Simulation summary

At the DFT (PBEsol) level, Ge2N2O (space group Imm2) (+1% biaxial strain in the (100) plane) shows a distance from O to its farthest first-shell neighbor of 1.770 angstrom and a lattice strain perpendicular to the (100) planes of -0.138 %. According to hybrid DFT (HSE06), Te2SeSO8 (space group Cm) (uniaxial strain ∥ [100]: -2.4%) has a distance from O to its farthest first-shell neighbor of 2.026 angstrom and a mean transverse strain ε_trans of 0.143 %. According to hybrid DFT (HSE06), monoclinic fergusonite LuNbO4 (uniaxial strain ∥ [010]: +1%) has a distance from O to its farthest first-shell neighbor of 1.912 angstrom and a mean transverse strain ε_trans of -0.194 %. According to DFT (PBEsol), Li2SiO3 (space group Cmc2_1) has a distance from O to its farthest first-shell neighbor of 1.694 angstrom. At the HSE06+D3 level, C4H10N2O2 (space group Pnma) shows a distance from O to its farthest first-shell neighbor of 1.262 angstrom. At the hybrid DFT (HSE06) level, orthorhombic WO3 (space group Pbcn) (P = 12 GPa) shows a distance from O to its farthest first-shell neighbor of 1.944 angstrom and a ΔV/V0 of -14.46 %. At the DFT (r2SCAN) level, Sr2GeO4 (space group Fddd) shows a distance from O to its farthest first-shell neighbor of 1.771 angstrom. At the r2SCAN+D3(BJ) level, C8H8O2Te2 (space group P-1) shows a distance from O to its farthest first-shell neighbor of 1.242 angstrom.